[r2SCAN meta-GGA] Sr2Pt3AuSn4 (space group P-4m2): gold electric field gradient (Vzz) = 3.29 ×10²¹ V/m², asymmetry parameter of the electric field gradient at Au = 0.00
[r²SCAN + SOC] CrRh3Zn2 (space group Cmmm, #65): Cr orbital magnetic moment (spin quantization axis along a) = 0.000 μ_B, Cr orbital magnetic moment (spin quantization axis along c) = 0.005 μ_B
[r2SCAN meta-GGA] LaOs4Sb12 (space group Im-3, #204), 189Os Mössbauer resonance: signed quadrupole coupling constant (QCC) of Os = 9.09 mm/s, osmium electric field gradient (Vzz) = 12.8 ×10²¹ V/m², asymmetry parameter of the electric field gradient at Os = 0.00
[HSE06 + SOC] NaBa4Bi3O12 (space group Im-3m, #229), holes in the valence band: maximum power factor divided by relaxation time at 300 K = 40 ×10¹⁰ W/(m K² s), maximum power factor divided by relaxation time at 600 K = 48 ×10¹⁰ W/(m K² s), maximum power factor divided by relaxation time at 900 K = 49 ×10¹⁰ W/(m K² s)
[r²SCAN + SOC] K2Fe2O(C2O4)2Cl2·4H2O (space group Fdd2, #43): Fe orbital magnetic moment (spin quantization axis along c) = 0.018 μ_B, Cl orbital magnetic moment (spin quantization axis along c) = 0.002 μ_B, Fe orbital magnetic moment (spin quantization axis along a) = 0.018 μ_B, Cl orbital magnetic moment (spin quantization axis along a) = 0.002 μ_B
[r²SCAN + SOC] Ca2Fe5B4 (space group Fmmm): magnetocrystalline anisotropy K = 0.43 MJ/m³, magneto-crystalline anisotropy energy E_MCA = 0.071 meV per magnetic atom, anisotropy field = 3.0 T, dimensionless magnetic hardness (κ) = 2.04, upper bound on (BH)_max = 26 kJ/m³
[r2SCAN meta-GGA] La8Cu2Au (space group C2/m, #12), 197Au Mössbauer resonance: QS(Au) = 0.79 mm/s, gold electric field gradient (Vzz) = 7.09 ×10²¹ V/m², asymmetry parameter of the electric field gradient at Au = 0.54
[r2SCAN meta-GGA] Bi3AuO6 (space group Cmc21, #36): gold electric field gradient (Vzz) = 19.2 ×10²¹ V/m², asymmetry parameter of the electric field gradient at Au = 0.28, magnitude of the Au quadrupole coupling constant = 254 MHz, highest zero-field quadrupole resonance frequency of the Au nuclei = 129 MHz
[r2SCAN meta-GGA] FrIrF6 (space group C2/m, #12), 193Ir Mössbauer resonance: QS(Ir) = 7.03 mm/s, iridium electric field gradient (Vzz) = 45.5 ×10²¹ V/m², asymmetry parameter of the electric field gradient at Ir = 0.08
[r²SCAN + SOC] γ-GeSe (space group P63mc) (remark: The undoped crystal's own electrons and holes change the coefficient by 10 μV/K or more up to 10¹⁹ per cm³ at 300 K, up to 10²⁰ at 600 K and up to 10²⁰ at 900 K, and the second set's often at heavier doping and lower temperature too. Those values, of which some even have their sign reversed, hang on the gap, and on giving electrons and holes the same relaxation time. r2SCAN usually makes a gap too narrow. HSE06 gives these bands a gap of 0.21 eV): thermopower S (undoped, c direction, 600 K) = 4 μV/K, thermopower S (undoped, c direction, 900 K) = 9 μV/K
[r²SCAN + SOC] Y2FeAgC (space group P4/mmm, #123): magnetocrystalline anisotropy K = -0.14 MJ/m³, magneto-crystalline anisotropy energy E_MCA = -0.084 meV per magnetic atom
[r2SCAN meta-GGA] Ag2CdGeS4 (space group Pmn21): h⁺ polaron eff. mass = 0.94 m0
[HSE06 + SOC] InCl3 (space group C2/m), holes: S (900 K, doping 1e+18 cm⁻³) = 879 μV/K, S (900 K, doping 1e+19 cm⁻³) = 681 μV/K, S (900 K, doping 1e+20 cm⁻³) = 482 μV/K, S (900 K, doping 1e+21 cm⁻³) = 285 μV/K
[r²SCAN + SOC] YCo2Al (space group Pmma): magnetocrystalline anisotropy K = 0.67 MJ/m³, magneto-crystalline anisotropy energy E_MCA = 0.14 meV per magnetic atom, anisotropy field = 3.0 T, dimensionless magnetic hardness (κ) = 1.62, upper bound on (BH)_max = 64 kJ/m³
[r2SCAN meta-GGA] Sc2PtIn8 (space group P4/mmm): platinum electric field gradient (Vzz) = 5.26 ×10²¹ V/m², asymmetry parameter of the electric field gradient at Pt = 0.00
[r2SCAN meta-GGA] kappa-Al2O3 (remark: signs depend on the cell's orientation): d33 (SHG) = -0.17 pm/V, d32 (SHG) = 0.11 pm/V, d31 (SHG) = 0.09 pm/V
[r2SCAN meta-GGA] SrLaAuZn (space group P4mm, #99): gold electric field gradient (Vzz) = -13.5 ×10²¹ V/m², asymmetry parameter of the electric field gradient at Au = 0.00, magnitude of the Au quadrupole coupling constant = 179 MHz, highest zero-field quadrupole resonance frequency of the Au nuclei = 89.3 MHz
[r²SCAN with HSE06 band edges] alpha-PbO2-type SnO2 (space group Pbcn, #60), O self-interstitial (O_i): trap depth Ec − Et (+1/0) = 1.67 eV
[HSE06 + SOC] SbAsTeSe2 (space group R3m), holes: S (900 K, doping 1e+18 cm⁻³) = 24 μV/K
[optB88-vdW] Cd2Re2O7 (space group Fd-3m, #227): magnetic moment per atom = 0.0 μB per atom
[r2SCAN meta-GGA] paraelectric Sn2P2S6: h⁺ polaron eff. mass = 2.3 m0
[r²SCAN with HSE06 band edges] BaZnAsF (space group P4/nmm, #129), Co dopant on a Zn site (Co_Zn), optimal growth conditions for forming the defect: formation energy ΔEf with the Fermi level at the center of the bandgap = 0.40 eV
[r²SCAN+rVV10 with HSE06 band edges] BiBrTe on BiTeBr (remark: this method failed a lab check: barrier for holes): valence band offset ΔEv (positive if lower in BiBrTe) = -1.036 eV
[r2SCAN meta-GGA] Li3SbS3 (space group Pna21, #33): electron polaron effective mass = 1.0 m0, h⁺ polaron eff. mass = 3.1 m0
[r²SCAN + SOC] Fe2C (space group Pbcn): Fe orbital magnetic moment (spin quantization axis along c) = 0.044 μ_B, Fe orbital moment for magnetization along the b axis = 0.040 μ_B
[r2SCAN meta-GGA] Nb3Ga2/InGaAs2 (001) metal-semiconductor junction: interface energy per unit area = 0.61 J/m²
[r²SCAN + SOC] Sc3CoIr2 (space group Cmmm, #65): magnetocrystalline anisotropy K = 0.29 MJ/m³, magneto-crystalline anisotropy energy E_MCA = 0.18 meV per magnetic atom
[r2SCAN meta-GGA] AgAuF (space group P3m1, #156), 197Au Mössbauer resonance: QS(Au) = -0.10 mm/s, gold electric field gradient (Vzz) = -0.92 ×10²¹ V/m², asymmetry parameter of the electric field gradient at Au = 0.00
[r²SCAN + SOC] ScSbTe3 (space group Pnma, #62) (remark: The undoped crystal's own electrons and holes change the coefficient by 10 μV/K or more up to 10¹⁸ per cm³ at 600 K and up to 10¹⁹ at 900 K, and the second set's often at heavier doping and lower temperature too. Those values hang on the gap, and on giving electrons and holes the same relaxation time. r2SCAN usually makes a gap too narrow. HSE06 gives these bands a gap of 0.95 eV): σ/τ (undoped, 300 K) = 2.7e-06 ×10¹⁸ per Ω m s
[r²SCAN + SOC] CrNi14Pt (space group P4/mmm): magnetocrystalline anisotropy K = 0.037 MJ/m³, magneto-crystalline anisotropy energy E_MCA = 0.0027 meV per magnetic atom
[HSE06 + SOC] Cu2BeSiS4 (space group I-42m, #121), n-type carriers: maximum PF/τ at 300 K with a Seebeck coefficient of at least 100 μV/K in magnitude = 20 ×10¹⁰ W/(m K² s)
[HSE06 + SOC] LiH2AsO4 (space group Pna21, #33), holes in the valence band (remark: The holes are so heavy that they may hop rather than move in bands, which the calculation assumes): S (900 K, doping 1e+18 cm⁻³) = 889 μV/K, S (900 K, doping 1e+19 cm⁻³) = 690 μV/K, S (900 K, doping 1e+20 cm⁻³) = 492 μV/K, S (900 K, doping 1e+21 cm⁻³) = 293 μV/K